| Compound | System | Functional | Result |
|---|---|---|---|
| RhCl₃·(CH₃)₃CNH₂ adduct preceding gas-phase protolysis to Rh((CH₃)₃CNH)Cl₂ and HCl | singlet | ωB97X-D3(BJ) | Rh-Cl bond length (bond that breaks during the reaction) 2.30 Å; Mayer bond order for the rhodium–chlorine bond that undergoes cleavage in the reaction 0.86; H-N bond length (bond that breaks during the reaction) 1.02 Å; Mayer bond order for the hydrogen–nitrogen bond that undergoes cleavage in the reaction 0.91; distance between the Rh and N atoms that become bonded in the reaction 1.95 Å; rhodium-nitrogen bond order from Mayer analysis for the bond that the reaction forms 0.80 |
| gas-phase protonolysis TS for RhCl₃ + H₂O₂ → Rh(OOH)Cl₂ + HCl | singlet path | ωB97X-D3(BJ) | Rh···Cl separation in the bond undergoing cleavage 2.40 Å; Mayer bond order of the breaking Rh–Cl bond 0.62; H···O separation in the bond undergoing cleavage 1.24 Å; Mayer bond order of the breaking H–O bond 0.43; Rh-O distance (forming bond) 1.93 Å; Mayer bond order of the developing rhodium–oxygen bond 0.95 |
| the transition state of the gas-phase protolysis Rh(CH3O)2Cl + CH3OH → Rh(CH3O)3 + HCl | singlet path | ωB97X-D3(BJ) | Rh···Cl separation in the bond undergoing cleavage 2.58 Å; Mayer bond order of the breaking Rh–Cl bond 0.41; H···O separation in the bond undergoing cleavage 1.58 Å; Mayer bond order of the breaking H–O bond 0.12; Rh-O distance (forming bond) 1.90 Å; Mayer bond order of the developing rhodium–oxygen bond 0.75 |